First-principles data

Formula, Symmetry, System, Theory, Calculated density [g/cm^3], Volumetric strain with respect to the ideal crystal with an equal number of sites (error bar of at least 0.5 percentage points) [%]
Mo₃Si, "Pm-3n, no. 223", "randomly distributed N interstitials, defect-to-lattice-site ratio 6.2:100", DFT-PBEsol, 8.95, 3.9